r2SCAN predicts that an H atom (neighbours In at 1.74 Å (which has 4 O), In at 2.32 Å (5 O); nearest O at 2.40 and 2.62 Å) at an O vacancy holding one H (charge -1; as H on metal; the missing O was bonded to 4 In; nearest metals In at 1.7 Å, In at 2.3 Å, In at 2.4 Å, In at 2.7 Å and In at 3.2 Å) in amorphous In-Ga oxide (In:Ga = 3:1) (remark: such values missed their lab check, which had only other elements; a learned potential made the glass; it may ionize in a larger cell; metals trap two of the electrons, and in HSE06 such forms are almost never as stable as charge +1) has a quadrupole coupling C_Q of ²H of 0.051 MHz and a field-gradient asymmetry η of 0.38.
r²SCAN on r²SCAN+rVV10 geometries predicts that one H2O molecule in amorphous phase of LaAlO₃ (min.-energy site, 1 cell, d(center–nearest atom) = 2.41 Å in pristine glass, min. contact d(H···O) = 1.53 Å) (remark: not checked against measurements; a learned potential made the glass; for the intact gas, which may also react with the glass) has a solution energy (from the free gas, negative if bound) of -0.89 eV.
r²SCAN on HSE06 geometries predicts that a pair made of substitutional F on the O site and substitutional Lu on the Hf site in monoclinic HfO₂ (charge -1, spin 1/2, on the O site with 3 Hf at a mean 2.08 Å, about C1 symmetry, nucleus: Hf with 7 O at 2.04 to 2.24 Å, 3.53 Å from the atom with the most spin) has a net spin on the atom (in its Voronoi cell) of 0.012 electrons.
rev-vdW-DF2 predicts that the band of the rock of CH3 bonded to N (mixed with the antisymmetric N-C stretch of CH3 bonded to N; the 3rd highest in wavenumber of 3 such; 6 modes per cell) at the reacting site after the step Ge-H* + Hf(NMe2)4 → Ge-Hf(NMe2)3* + HNMe2 on (111) face of germanium with one hydrogen atom chemisorbed on each outermost atom (1.2 nm² surface cell) (remark: the product may have lower forms) has a harmonic wavenumber (intensity-weighted mean) of 1050 cm-1.
HSE06 + one-dimensional multiphonon theory predicts that substitutional Te on the O site in O1 Zn1 (total magnetic moment 0 μB for q = +2 and 1 μB for q = +1) (remark: a lower electronic state was found; one vibration describes it poorly; from an extrapolated curve; other routes probably dominate; such values missed their lab check badly, and real capture can be far faster) has a direct multiphonon capture cross-section at 300 K (electron capture at charge +2) of 1.1e-15 cm², a direct multiphonon capture cross-section at 150 K (electron capture at charge +2) of 2.6e-15 cm², a direct multiphonon capture cross-section at 450 K (electron capture at charge +2) of 6.5e-16 cm², a direct multiphonon capture coefficient at 300 K (electron capture at charge +2) of 2.6e-08 cm³/s and an activation energy of the capture cross-section near 300 K (electron capture at charge +2) of -0.03 eV.
r²SCAN+rVV10 gives the reaction O-Ti(NMe2)3* + H2O → O-Ti(NMe2)2(OH)* + HNMe2 (co-reactant's ligand exchange; following O-H* + Ti(NMe2)4 → O-Ti(NMe2)3* + HNMe2; the grafted Ti is bonded to two O and one OH of the surface) on amorphous Ta₂O₅ with 4.7 OH/nm² (1.27 nm² supercell) (remark: not checked against measurements; one patch of a glass that a learned potential made; other bonds change too) a reaction energy (from the separated reactants to the separated products) of -0.32 eV, a reaction energy (from the separated reactants to the adsorbed products, before desorption) of -1.06 eV and a desorption energy of the gaseous product of 0.74 eV.
r²SCAN on r²SCAN+rVV10 geometries predicts that 2H-stacked MoTe₂ (P63/mmc) in which vanadium substitutes for 3.12% of the molybdenum atoms (impurity density 4.1×10²⁰ cm⁻³) (periodically doped bulk layered solid, neutral dopants, cell held at the pristine r2SCAN+rVV10 size and shape, no spin-orbit interaction) (remark: not checked against measurements) has a share of the conduction band edge on V of 2.1 % and a spin splitting of the conduction band edge (minority minus majority) of 0.003 eV.
RPBE//rev-vdW-DF2 gives the surface reaction HCOOH* → CHOH* + O* over Ru(0001) at a chd coverage of 1.3 per nm² (1.59 nm² cell, chd: 1,3-cyclohexadiene) (remark: an adsorbed state may be short-lived; the search may have missed a lower arrangement of the layer) a reverse activation barrier from the separately adsorbed products of 1.15 eV.
binary-encounter-Bethe (BEB) theory on G0W0 levels//ωB97X-D3(BJ) predicts that gaseous TeHMe (name: hydrido(methyl)tellurium) (remark: not checked against measurements) has an electron energy at the peak of the ionization cross section of 56 eV.
r2SCAN predicts that substitutional Ni on the Mg site in Mg1 O1 (total magnetic moment 2 μB for q = 0 and 1 μB for q = -1) (remark: this method missed its lab check) has a transition level above valence band (0/-1) of 4.87 eV and a transition level below conduction band (0/-1) of 0.82 eV.
PBE0-D3(BJ) on r²SCAN+rVV10 geometries predicts that the reaction C-C + HBr → C-Br + H-C of one molecule with one C-C bond in amorphous hydrogenated carbon (a-C:H) containing 36 at.% hydrogen (C₉₆H₅₄ model) (at one 1.58 Å bond picked for a low transition state, with the attacked C bonded to 1 H and 2 C, and the leaving C to 4 C at angles of 91°, 113° and 133° to the bond) (remark: the same calculation in r2SCAN+rVV10 missed its lab check on reaction energies; the glass is a bond-switching model; the search may have missed a lower form) has a reaction energy (from the free gas and the empty glass, negative if favourable) of -1.05 eV.
PBEsol at r²SCAN's lattice gives a pair made of substitutional B on the Si site and interstitial O in zincblende Si₀.₅Ge₀.₅ (an ordered alloy, charge -1, C1 but nearly Cs symmetry, local vibrational mode: the 2nd highest of 6, mainly a stretch of Ge-B) (remark: the structure may be metastable in r2SCAN) a harmonic wavenumber (64-site cell, one k-point) of 597 cm-1.